Relaxed structures from a DFT study of the gas-phase reaction MoCp2 + Si(OH)2(OSiH3)2 → MoH(OSi(OH)(OSiH3)2)Cp2; second reactant: a molecular model of a geminal silanol, surface modeled: silica

They can include metastable forms and fragments. Learned potentials proposed many of the starting structures.

The reactants' complex (10 C, 18 H, 1 Mo, 4 O and 3 Si atoms, triplet), relaxed in ωB97X-D3(BJ):
36
pbc="F F F"
Mo -0.271 0.854 1.456
C 0.361 2.561 -0.019
H 0.401 2.424 -1.099
C -0.764 3.005 0.723
H -1.732 3.277 0.303
C -0.418 3.01 2.109
H -1.054 3.345 2.927
C 0.944 2.563 2.217
H 1.529 2.506 3.135
C 1.423 2.282 0.893
H 2.434 1.98 0.621
C 0.252 -1.357 1.615
H 1.197 -1.806 1.308
C -0.942 -1.297 0.832
H -1.043 -1.628 -0.2
C -1.973 -0.732 1.626
H -2.994 -0.54 1.295
C -1.438 -0.43 2.913
H -1.993 -0.018 3.756
C -0.056 -0.82 2.914
H 0.623 -0.775 3.765
O 2.09 -0.901 -3.624
H 2.814 -0.273 -3.695
Si 1.116 -0.762 -2.323
O 2.047 -0.327 -1.061
H 1.586 -0.017 -0.26
O -0.061 0.333 -2.554
Si -1.689 0.473 -2.671
H -2.096 0.422 -4.097
H -2.083 1.784 -2.097
H -2.377 -0.615 -1.932
O 0.387 -2.2 -2.118
Si 0.85 -3.735 -1.752
H -0.286 -4.396 -1.065
H 2.031 -3.711 -0.851
H 1.185 -4.478 -2.991
